Calculated properties

Calculations on monoclinic Ca1 Hf1 Na2 Te4 (P2/m) with r2SCAN (remark: doubtful) yield a m$_{e}$* of 0.42 mₑ.
Calculations on monoclinic Ca2 O5 W1 (C2/c) with MACE-MPA-0 (machine-learned potential) yield a bulk modulus B of 78 GPa.